Within r2SCAN+rVV10, HfO$_2$:Si (Pca2₁, Si on 6.25% of cation sites) ((111) film at -1% biaxial strain, one quasi-random Hf30Si2O64 cell, uniform polarization reversal with the polar and spacer layers swapping roles) is found to have an anion switching displacement relative to the cations (mean) of 0.409 Å and a path-averaged effective charge of an anion of -1.92 e.
vacancy-compensated Al-doped Pca2₁ Hf$_{0.5}$Zr$_{0.5}$O$_2$, Al on 6.25% of cation sites and vacancies on 1.56% of O sites ((001) film at 0% biaxial strain, one quasi-random Hf15Zr15Al2O63 cell, uniform polarization reversal with the polar and spacer layers swapping roles) was studied in r2SCAN+rVV10, where its anion switching displacement relative to the cations (mean) equals 0.450 Å and its path-averaged effective charge of an anion equals -1.96 e.